[r2SCAN+rVV10//rev-vdW-DF2] reaction Rh(Me-amd)(CO)2* → Rh(CH3NC(CH3)NCH2)(CO)2* + H* on Rh(111), Me-amd: N,N'-dimethylacetamidinate (remark: the same calculation in rev-vdW-DF2 missed its lab check; a ligand is bound by another atom than usual; the slab's lower magnetic state isn't used): activation barrier from the adsorbed reactant = 0.82 eV
[HSE06 on r2SCAN geometries] amorphous In-Ga-Zn oxide (In:Ga:Zn = 1:1:2), O atom (bonded to 2 In and 2 Zn; to 1 In and 3 Zn without the defect; 3.24 Å from the defect) at an O vacancy with one H 3.7 Å away (charge -1; as H on metal; the missing O was bonded to 2 Ga and 1 Zn; the metals nearest to the vacant site are Zn at 1.4 Å, In at 1.9 Å, Zn at 2.3 Å, Ga at 3.0 Å and Zn at 3.3 Å) (remark: such values missed their lab check; a learned potential made the glass; metals trap two of the electrons, and in HSE06 such forms are almost never as stable as charge +1): quadrupole coupling C_Q of ¹⁷O = 4.35 MHz
[rev-vdW-DF2] paired Re_Mo and O_Te substitutionals at adjacent sites in free-standing monolayer 2H-MoTe2 (remark: not checked against measurements): formation energy when neutral (from hcp Re, O2 gas, bcc Mo and solid Te) = -0.37 eV
[transition-state theory on r2SCAN+rVV10] a single Au adatom on bare wurtzite ZnO(10-10) (remark: this method missed its lab check on barriers): rate per path of hopping in the easiest direction (25 °C) = 3.7e+07 s⁻¹, rate per path of hopping in the easiest direction (100 °C) = 3.1e+08 s⁻¹, rate per path of hopping in the easiest direction (250 °C) = 3.5e+09 s⁻¹, rate per path of hopping in the easiest direction (400 °C) = 1.3e+10 s⁻¹
[optB88-vdW//rev-vdW-DF2] Al(CH3)2 on the Al-terminated (100) surface of RuAl precovered with 13.0 F/nm², periodic surface cell of 1.07 square nanometres (remark: the same calculation in rev-vdW-DF2 missed its lab check on clean surfaces; the surface itself rearranges): formation energy (against Al(s), CH4(g) and H2(g)) = -1.33 eV
[r2SCAN+rVV10] (110) surface of rock salt (Fm-3m) AlN, μ_H2O − E_H2O(gas) = -1.0 eV at 0 K, lowest-energy termination among those considered (remark: not checked against measurements): water coverage = 10.9 H2O per nm²
[rev-vdW-DF2] SiH2Cl adsorbed on the Cl-precovered (6.9 nm⁻²), Ni/Si-terminated NiSi(111) surface, periodic surface cell of 1.16 square nanometres: shortest bond from adsorbate Si to surface Si = 2.33 Å, shortest bond from adsorbate Si to surface Ni = 2.39 Å, shortest bond from adsorbate H to surface Ni = 1.61 Å, longest Si-H bond length within the adsorbate = 1.61 Å, Si-Cl bond length within the adsorbate = 2.06 Å
[r2SCAN on HSE06 geometries] ZB GaAs, Si-for-As substitution neighboring a Zn-for-Ga substitution, charge -1, spin 1/2, about C3v symmetry, nucleus: As with 4 Ga at 2.45 to 2.46 Å, 8.05 Å from the atom with the most spin, mean of 3 alike: quadrupole coupling eQVzz/h of ⁷⁵As = -3.38 MHz, net spin on the atom (in its Voronoi cell) = 0.013 electrons
[r2SCAN+rVV10] stibnite Sb2S3 (Pnma), Ta-for-Sb substitution, Wyckoff position 4c, coordinated by 5 S at an average distance of 2.70 Å (remark: a lower state may be missing; the spin is unsure): unpaired electrons (charge +2) = 0.0, unpaired electrons (charge +1) = 1, unpaired electrons (charge -1) = 1, unpaired electrons (charge -2) = 2, local moment on the Ta atom (charge +1, in its PAW sphere) = 0.51 μB, local moment on the Ta atom (charge -1, in its PAW sphere) = 0.51 μB
[r2SCAN meta-GGA] 4H-SiC, antisite Si on the C sublattice neighboring a vanadium-for-Si substitution, lowest-energy structure taken separately for each charge (remark: not checked against measurements): lowest principal value of the elastic dipole (positive if it expands the crystal) (charge -1, Fermi level at the valence band top) = 19.9 eV, middle principal value of the elastic dipole (positive if it expands the crystal) (charge -1, Fermi level at the valence band top) = 28.8 eV, highest principal value of the elastic dipole (positive if it expands the crystal) (charge -1, Fermi level at the valence band top) = 28.8 eV
[ωB97M-V/SMD//B3LYP-D4] water-induced Si–O bond scission in aqueous Si(OH)F2-OSiH3 (a molecular model of SiO2), associative path, 1 extra explicit water, pure water (remark: this method missed its lab check): electronic energy of the third intermediate relative to the separated reactants (adduct) = -10.2 kJ/mol, electronic energy of the fourth transition state relative to the separated reactants (Si-O breaks) = -4.7 kJ/mol, electronic energy of the product complex relative to the separated reactants = -24.7 kJ/mol
[harmonic transition-state theory on r2SCAN+rVV10//rev-vdW-DF2] dissociation of adsorbed Si3H8 into adsorbed SiH3SiHSiH3 and adsorbed H on Ni-terminated δ-Ni2Si(100), axes ordered b < a < c, at a CO precoverage of 5.7 nm⁻², periodic surface cell of 1.05 square nanometres (remark: the same calculation in rev-vdW-DF2 missed its lab check on clean surfaces' barriers; the layer rearranges into a higher form than its reference, and a lower one may exist; an adsorbate has partly split): log10 of the backward rate constant in s⁻¹ (300 °C, per site at unit coverages) = 3.8
[optB88-vdW//rev-vdW-DF2] the reaction SiBrCl* → SiBr* + Cl* on Si-terminated Mo5Si3(110) (remark: not checked against measurements): reaction energy (each species adsorbed separately) = -0.32 eV
[LAK on r2SCAN geometries] ZnSe (F-43m) with a substitutional arsenic concentration of 1.4×10²¹ cm⁻³ (6.25% of the selenium sublattice), periodic charge-neutral doping, pristine r2SCAN lattice constants, SOC not included (remark: the same calculation in HSE06 missed its lab check): rise of the absorption edge = 0.185 eV
[r2SCAN + harmonic transition-state theory] IrSi (Pnma), interstitial Cl (Cl_i) diffusion, along [100], the slowest diffusion direction (remark: not checked against measurements; the small cell strains the interstitial, raising its energy; the small cell strains the saddle, raising its energy; most of the impurity would be trapped at vacancies, so a measured diffusivity would be lower): log10 of the diffusivity in m²/s (100 °C) = -23.7, log10 of the diffusivity in m²/s (400 °C) = -16.0, log10 of the diffusivity in m²/s (800 °C) = -12.6, activation energy of diffusion (Arrhenius slope at 400 °C) = 1.25 eV, log10 of the diffusion prefactor D0 in m²/s (400 °C) = -6.7
[r2SCAN meta-GGA] amorphous In-Ga-Zn oxide (In:Ga:Zn = 2:3:1), O atom (bonded to 1 In and 2 Ga; 2.44 Å from the defect) at an O vacancy holding two H (charge 0; as two H on metals; the missing O was bonded to 1 In and 2 Ga; nearest metals In at 1.9 Å, Ga at 2.0 Å, Ga at 2.5 Å, Ga at 3.2 Å and Ga at 3.6 Å) (remark: not checked against measurements; a learned potential made the glass; includes a lasting rearrangement of the glass; with the core hole its sign may differ): initial-state O 1s binding-energy shift (relative to its element's mean in the defect-free film) = 0.27 eV, initial-state O 1s binding-energy shift (relative to the same atom without the defect) = 0.30 eV
[r2SCAN+rVV10] H2Se adsorbed at the bare (-111) face of monoclinic ZrO2, not dissociated, surface concentration 0.75E14 cm-2 (remark: at best metastable, as a reacted form is lower in r2SCAN+rVV10): deformation energy of the surface = 0.18 eV, deformation energy of the adsorbate = 0.01 eV, interaction energy of the deformed adsorbate and surface = -0.86 eV, nonlocal dispersion term of the adsorption energy = -0.23 eV, zero-point energy change on adsorption = 0.06 eV, highest harmonic wavenumber of the adsorbate = 2412 cm-1
[r2SCAN molecular dynamics] clean Ru(0001) surface after addition of 4.0 Cl/nm², recoil ejection of RuCl from the surface, kick along the outward normal to the group fragment of 1 Ru and 1 Cl as a whole with ligands that it shared with its neighbours, which has 9 Ru-Ru and 2 Cl-Ru bonds to the surface and whose Ru lies 1.95 Å below the highest atom, 0.76 nm² cell at 0 K, one trajectory after a recoil of 9.425 eV: force pulling the fragment of 1 Ru and 1 Cl back (at 15.32 fs) = 3.41 eV/Å, force pulling the fragment of 1 Ru and 1 Cl back (at 31.47 fs) = 2.67 eV/Å, force pulling the fragment of 1 Ru and 1 Cl back (at 48.91 fs) = 2.65 eV/Å, force pulling the fragment of 1 Ru and 1 Cl back (at 69.03 fs) = 2.51 eV/Å, force pulling the fragment of 1 Ru and 1 Cl back (at 88.5 fs) = 2.30 eV/Å, force pulling the fragment of 1 Ru and 1 Cl back (at 119.14 fs) = 1.79 eV/Å
[r2SCAN with semicore states] amorphous indium-zinc oxide (1:1 In:Zn), O atom (bonded to 1 In and 3 Zn at 1.93 to 2.19 Å), quenched structure 5, no defects (remark: such values missed their lab check; a learned potential made the glass): quadrupole coupling C_Q of ¹⁷O = 2.40 MHz
[PW6B95-D3(BJ)//ωB97X-D3(BJ)] gas-phase oxidative addition Rh(MeCp) + PH3 → RhH(MeCp)(PH2) (remark: the same calculation in ωB97M-V missed its lab check on transition metals' reaction enthalpies): reaction enthalpy at 298 K = -179.3 kJ/mol
[rev-vdW-DF2//r2SCAN+rVV10] (2×1) Si(100) with one hydrogen atom chemisorbed on each atom of the surface dimers, etch step (*Si)2(*SiH)SiF + HF(g) + H2O(g) → (*Si)2SiF2 + *SiH2 + H2O(g) (HF breaking the Si-Si dimer bond, with H2O as the proton's relay; doped with As; As in place of a subsurface Si, two bonds from the site), lateral cell size: 1.18 nm² (remark: not checked against measurements; a state is metallic, and so sensitive to the k-mesh): co-adsorption energy of both molecules before reaction (negative if bound) = -0.88 eV
[r2SCAN-D4/SMD//B3LYP-D4] Si–O bond cleavage in SiF3-OTi(OH)3 (titanium silicate cluster model) by HF in aqueous solution, 1 M etchant, 3 more waters treated explicitly, associative channel (remark: this method missed its lab check; the change with temperature is unreliable; the metal has fewer neighbors than in many solids, so may react far more easily than its film; the metal may hold too few waters; forms with a further bridge, which can be much lower, were left out): log10 of the Eyring rate per bond in s⁻¹ (80 °C, 1 mol/L of etchant) = 6.4
[TASK] near-interface V_Ga for SiO2 on polar-face Al0.25Ga0.75N, 5.8 Å deep in Al0.25Ga0.75N, measured from interface 1 (metal-polar (0001) face of Al0.25Ga0.75N against SiO2), 4 N neighbours (remark: one site in one model; the same calculation in HSE06 missed its lab check): transition level above valence band of Al0.25Ga0.75N (0/-1) = 0.98 eV
[r2SCAN meta-GGA] anatase TiO2 (I41/amd), N-for-O substitution neighboring a N-for-O substitution, charge +4, C2 symmetry, atom: one of the defect's two N, with 1 N and 2 Ti as neighbours: on-site force constant (stiffest axis, with all other atoms held) = 141.8 eV/Å², on-site force constant (middle axis, with all other atoms held) = 6.59 eV/Å², on-site force constant (softest axis, with all other atoms held) = 3.52 eV/Å²